Simulation summary

compound; space group; case; theory; remark; result
dissociative electron attachment to gas-phase RuF2Cl yielding Cl⁻ and RuF2; -; -; PBE0-D3(BJ)//ωB97X-D3(BJ); not checked against measurements; thermodynamic threshold (T = 0 K) -1.00 eV
gas-phase reaction Si(OtBu)4 + HF → SiF(OtBu)3 + tBuOH; -; -; transition-state theory on r²SCAN-D4//PBE0-D3(BJ); "not checked against measurements; the barrier from the reactants' complex may be much higher"; "log10(k_obs/s⁻¹) under pseudo-first-order conditions, 100 Pa co-reactant, 200 °C -5.1; log10(k_obs/s⁻¹) under pseudo-first-order conditions, 100 Pa co-reactant, 300 °C -3.7; log10(k_obs/s⁻¹) under pseudo-first-order conditions, 100 Pa co-reactant, 400 °C -2.8"
Si; Fd-3m, #227; C on an interstitial site at the Frank sessile partial dislocation of interstitial type, Burgers vector 1/3⟨111⟩, line along ⟨110⟩, fault plane (111), core structure: 5/7 ring, with every atom fourfold, one defect per 15.4 Å of line; HSE06 on r²SCAN geometries; the same calculation in r2SCAN missed its lab check; binding energy to the dislocation in charge state 0 (positive = attractive) 2.70 eV
quartz (SiO2); P3221, #154; As–C defect pair (AsSi–CO), charge 0, spin 1/2, about C1 symmetry, nucleus: C with 1 O at 1.35 Å, 1 Si at 1.85 Å and 1 As at 1.89 Å, part of the defect and with the most spin; DD-PBE0 on HSE06 geometries; -; "isotropic HFCC for ¹³C 101 MHz; axial component b of the carbon-13 hyperfine tensor (A∥ = a + 2b) 68.7 MHz; Voronoi atomic spin population ρ 0.749 electrons"
Y,Sc-codoped polar orthorhombic (Pca2_1) Hf0.5Zr0.5O2 with Y on 6.25% and Sc on 6.25% of the cation sites and compensating vacancies on 3.12% of the O sites; -; fully relaxed, single Hf14Zr14Y2Sc2O62 SQS; r²SCAN+rVV10; "not checked against measurements; the polar phase is strongly distorted"; "cell length a 5.204 Å; cell parameter b 5.078 Å; cell parameter c 5.099 Å"
Cd-doped tetragonal (P42/nmc) ZrO2 with Cd on 9.38% of cation sites and compensating vacancies on 4.69% of O sites; -; fully relaxed, single Zr29Cd3O61 SQS; HSE06; "not checked against measurements; the tetragonal cell is distorted, and is tetragonal only on average"; calculated energy gap (counting any defect levels) 4.94 eV
amorphous Ga-Zn oxide (Ga:Zn = 1:5); -; "Ga atom (bonded to 4 O; 3.99 Å from the defect) at an O vacancy holding one H (charge -1; as H on metal; the missing O was bonded to 1 Ga and 3 Zn; nearest metals Zn at 1.4 Å, Zn at 1.9 Å, Zn at 2.0 Å, Ga at 2.3 Å and Zn at 3.3 Å)"; HSE06 on r²SCAN geometries; "such values missed their lab check; a learned potential made the glass; it may ionize in a larger cell; metals trap two of the electrons, and in HSE06 such forms are almost never as stable as charge +1"; C_Q(⁷¹Ga) 30.2 MHz
a-GaZnO (Ga:Zn = 5:1); -; "O atom (bonded to 3 Ga; 2.86 Å from the defect) (the lower in coupling of 2 such) at interstitial H (charge +1; as a hydroxyl; nearest metals Ga at 2.4 Å, Ga at 2.6 Å, Ga at 2.6 Å, Ga at 2.8 Å and Ga at 3.4 Å)"; r²SCAN; "such values missed their lab check; a learned potential made the glass; includes a lasting rearrangement of the glass"; "¹⁷O C_Q 4.45 MHz; electric-field-gradient (EFG) asymmetry η 0.79"
Pd2B; Pnnm; -; HSE06; not checked against measurements; "resistivity–mean free path product for transport along a, constant-λ approximation 13.3 ×10⁻¹⁶ Ω m²; product of bulk resistivity and electron mean free path for current along b, with constant mean free path 7.81 ×10⁻¹⁶ Ω m²; product of bulk resistivity and electron mean free path for current along c, with constant mean free path 24.0 ×10⁻¹⁶ Ω m²; orientation-averaged ρ₀λ figure of merit in the constant-mean-free-path approximation 12.3 ×10⁻¹⁶ Ω m²"
an O vacancy near the interface of HfO2/SiO2 on Si(110); -; 0.9 Å into the amorphous HfO2 from interface 2, the first interface of SiO2 with HfO2, at a site bonded to 3 Hf; HSE06; "one site in one model; a metastable level; a lower structure may be missing; this method missed its lab check"; "ε(+2/+1) − E_VBM, Si 0.95 eV; separation of the Si conduction-band bottom from the +2/+1 charge-state transition level, E_CBM − ε 0.18 eV; defect level (+2/+1) above E_V of a-SiO2 4.66 eV; CTL (+2/+1) depth below the a-SiO2 CBM 2.81 eV; defect level (+2/+1) above E_V of a-HfO2 3.78 eV; CTL (+2/+1) depth below the a-HfO2 CBM 1.78 eV"
reaction Cu(acac)2* → Cu(CH3C(O)CHC(CH2)O)(acac)* + H* on Al-terminated θ-CuAl2(001) precovered with 15.9 Al per nm²; -; 1.83 nm² cell, acac: acetylacetonate; RPBE//rev-vdW-DF2; the clean surface was searched harder than the layer; ΔΔE_TS (covered − clean, each vs. gas phase) 0.28 eV
Al_W at the (103)[010] symmetric tilt grain boundary in C11b WSi2; -; A = 1.00 nm² per solute; PBEsol; not checked against measurements; ΔW_sep per solute atom (Rice-Wang), solute at the most stable site of either fracture surface, negative for embrittlement -2.43 eV
otherwise H-covered diamond(111); -; "reaction C2H2(g) → C2H2* (addition to dangling bonds; one C atom bonds to the bare site) at a bare C atom, a neighbouring C bears H, 0.88 nm² cell"; HSE06-D3(BJ)//r²SCAN+rVV10; not checked against measurements; "reactant adsorption energy (negative if bound) -0.24 eV; energy of reaction, from isolated reactants to product -1.11 eV"
single gas-phase pair of neutral Cl and Ba atoms; -; lowest-energy spin-unrestricted solution found; scalar-relativistic r²SCAN; -; "spin-squared expectation value ⟨S²⟩ at 1.2 Å 3.76; spin-squared expectation value ⟨S²⟩ at 1.3 Å 3.76; spin-squared expectation value ⟨S²⟩ at 1.4 Å 0.87; spin-squared expectation value ⟨S²⟩ at 1.5 Å 0.76; spin-squared expectation value ⟨S²⟩ at 1.6 Å 0.75; spin-squared expectation value ⟨S²⟩ at 1.8 Å 0.75"
surface reaction MoO(OH)_ads + H_ads → MoO_ads + H2O_ads on Si-terminated tetragonal MoSi2(112); -; -; RPBE//rev-vdW-DF2; "the saddle is only one stage's, and another may be higher; DFT didn't follow the whole path"; activation energy relative to the separately adsorbed reactants 1.65 eV
the aqueous oxidation of the Si-Ge bond of SiH2(OH)-Ge(SiH3)3 (a cluster model of SiGe) by peracetic acid; -; 3 further explicit waters, etchant at 1 mol/L, multistep oxidation; ωB97M-V/SMD//B3LYP-D4; this method missed its lab check; "electronic energy ΔE of the prereaction complex referenced to the free reactants -43.9 kJ/mol; E_el(TS1) − E_el(separated reactants) for Si–O bond formation with H transfer -1.5 kJ/mol; adduct-intermediate electronic energy measured from the reactants at infinite separation -4.7 kJ/mol; electronic energy of the second transition state relative to the separated reactants (Ge-O forms, Si-Ge breaks and O-O breaks) 6.0 kJ/mol; electronic energy of the post-reaction complex with respect to the separated reactants -489.4 kJ/mol"